r²SCAN predicts that Sr₃MnN₃ (0001) (P6₃/m, No. 176) (13.0 Å thick layer) has a total magnetic moment per atom of 0.29 μB/atom.
GGA-PBEsol gives GdZnAsO (100) (P4/nmm, No. 129) (5.9 Å thick layer) a total magnetic moment per atom of 1.75 μB/atom.
r²SCAN gives MgNiIn (100) (Pnma, No. 62) (12.8 Å thick layer) a surface energy γ of 1.20 J m⁻².
WC gives Cd substituting for Si in Ta2Si (I4/mcm) (1 in 8) a N(E) within ~0.4 eV of E_F of 0.606 states/eV per atom.
HSE gives a (001)-oriented film of WMoIrAg (thickness: approx. 10 Å, indexing: ordered cell, substitution: Ru for outermost Mo) a vacuum work function of 4.48 eV.
r2SCAN+rVV10 predicts that a neutral Se vacancy (site 3 of 8) in TiSn2PtSe8 (P1) (24-atom cell) has a N(E) within ~0.4 eV of E_F of 0.178 states/eV per atom.
GGA-PBEsol predicts that BeZn₂Te₂Se (Cm, No. 8) has an isotropic aggregate V_P of 4.195 km/s, a polycrystalline shear wave velocity of 2.308 km/s and an elastic-constant Debye temperature T_D of 265.1 K.
GGA-PBEsol gives Sc₈Rh₄Co₂NiPd (P2/m, No. 10) a mean atomic volume of 15.9 A^3/atom.
GGA-PBEsol gives a neutral H interstitial in La2AsTe (R-3m) (28-atom cell) a N(E) within ~0.4 eV of E_F of 0.379 states/eV per atom.
WC predicts that the point defect Sb_{Ti} in MgZrTiO₅ (Cmc2₁, No. 36) (on 1 of 6 sublattice sites) has a net spin magnetisation per cell of 1 Bohr magnetons and a max. atomic spin moment m_s of 0.245 Bohr magnetons.
N12 predicts that the point defect In_{Pb} in pyrite-type PbO₂ (Pa3̄, No. 205) (on 1 of 8 sublattice sites) has a computed HOMO-LUMO energy gap ΔE_HL of 0.000 eV.
GAM predicts that Hf₂S₃Se (Pm, No. 6) has a harmonic mean of the directional hole effective masses of 0.356 mₑ.